| formula | symmetry | case | theory | remark | result |
|---|---|---|---|---|---|
| (100) Pd2PtSn2 surface | #36 | 8.6 Å thick film | HSE06 | - | theoretical bandgap energy 0.0 eV |
| SbTe | P-3m1 | Pd substituting for Sb (site 2 of 3), 1 in 24 | BEEF-vdW | doubtful: it includes the strain energy of another functional's geometry | ΔE_sub 0.3 eV |
| ScCo4Al | F-43m | Cu substituting for Co, 1 in 16 | PBEsol | - | unit cell dimension a 6.662 angstrom; doped-site bond distance d_avg, averaged over the 6 nearest neighbours 2.387 angstrom; atomic volume change ΔΩ/Ω_0 0.601 % |
| AlGaO4Zn | #74 | - | GW (G₀W₀@HSE06) | - | theoretical bandgap energy 6.0 eV |
| (101) AgGa5Mg4 surface | #123 | 8.9 Å thick film | PBEsol | doubtful: the cells may differ in a second way, such as a distortion that only some of them made, so their differences needn't come from the stated change | electron work function 3.9 eV |
| As5In7Sb2 | #12 | antimony-site sulfur, 1 out of 4 | PBEsol | - | ΔE_sub -1.4 eV |
| Ba3O9Sc2Ta | #164 | - | WC | - | DOS within ~0.4 eV of E_F 0.531 states/eV per atom |
| SrTiSn3 | P63/mmc | Nb substituting for Ti, 1 in 6 | HSE06 | - | DOS within ~0.4 eV of E_F 0.401 states/eV per atom |
| Ga5Al3AsSb7 | Pmm2 | Si substituting for Al (site 2 of 3), 1 in 6 | HSE06 | - | theoretical maximum bandgap in the neighbourhood of the Fermi energy 0.812 eV; theoretical gap between the highest occupied and lowest unoccupied levels 0.000 eV |
| PtS2Se2Sn | - | neutral sulfur-on-selenium antisite (next to 1 Pt and 2 Sn) in a sheet, supercell of 36 atoms | r2SCAN | doubtful | valence band maximum below the vacuum level 5.8 eV |
| Br6Cs2KMo | #225 | - | r2SCAN | - | V/N 37 Å³/atom |
| (110) Co2ScTi surface | #225 | 8.5 Å thick film | LDA | - | magnetic moment 0.0 Bohr magnetons per atom |
| (010) Se5Y6Zn surface | #12 | 12.1 Å thick film | HSE06 | - | DOS within ~0.2 eV of E_F 0.374 states/eV per atom |
| AlGa5Sb6 | #25 | gallium-site zinc (site 2 of 3), 1 out of 10 | r2SCAN | - | ΔE_sub 0.5 eV |
| CoPtIr2Ge2Si6 | Pm | - | vdW-DF | - | theoretical bandgap energy 0.0 eV |
| Ag3CuSr4Zn2 | #8 | - | LDA | - | enthalpy of formation -0.2 eV per atom |
| Ge2Ni2PtRh | #99 | - | PBEsol | - | DOS within ~0.4 eV of E_F 0.505 states/eV per atom |
| In3N8Sc4Y | #6 | nitrogen-site phosphorus (site 5 of 8), 1 out of 16 | r2SCAN | - | unit cell dimension a 5.736 angstrom; b-axis length 3.310 angstrom; length of lattice vector c 10.92 angstrom; doped-site bond distance d_avg, averaged over the 6 nearest neighbours 2.475 angstrom; atomic volume change ΔΩ/Ω_0 4.110 % |
| BaMgO2 | P4/nmm | - | CAM-B3LYP | - | theoretical maximum bandgap in the neighbourhood of the Fermi energy 7.353 eV; theoretical gap between the highest occupied and lowest unoccupied levels 7.353 eV |
| CN2Zr3 | #187 | neutral carbon self-interstitial, supercell of 36 atoms | HSE12s | - | DOS within ~0.4 eV of E_F 0.229 states/eV per atom |
| B4Nb3V | #7 | - | r2SCAN | - | DOS within ~0.4 eV of E_F 0.292 states/eV per atom; energy relative to the composition-weighted average of VB and NbB in their I41/amd forms 47.06 meV atom⁻¹ |
| PbPt12Sn3 | #229 | - | PBEsol | - | theoretical bandgap energy 0.0 eV |
| Hf3InN2 | #194 | indium-site silicon, 1 out of 6 | PBEsol | - | DOS within ~0.4 eV of E_F 0.397 states/eV per atom |
| Pb3Sn2S4Se | Imm2 | neutral Sn vacancy (site 2 of 2), 30-atom cell, from the pure elements | LDA | doubtful: it includes the strain energy of another functional's geometry | defect formation enthalpy ΔH_f 1.5 eV |